DFT results

r²SCAN on HSE06 geometries run on anatase TiO2 (space group #141), N-N pair (NO–NO), q = +1, S = 1/2, approximate Cs symmetry (remark: this charge is never the stable one) finished: combined contribution of all nitrogen atoms to the net spin magnetisation = 0.66 electrons, combined contribution of all oxygen atoms to the net spin magnetisation = 0.08 electrons, combined contribution of all titanium atoms to the net spin magnetisation = 0.26 electrons
DD-PBE0 on HSE06 geometries run on m-ZrO2, N-Y pair (NO–YZr), charge state +1, total spin 1/2, O site with CN = 3 (avg. O–Zr 2.09 Å), point group ≈ C1 finished: combined contribution of all nitrogen atoms to the net spin magnetisation = 0.77 electrons, combined contribution of all oxygen atoms to the net spin magnetisation = 0.22 electrons, combined contribution of all yttrium atoms to the net spin magnetisation = 0.00 electrons, combined contribution of all zirconium atoms to the net spin magnetisation = 0.01 electrons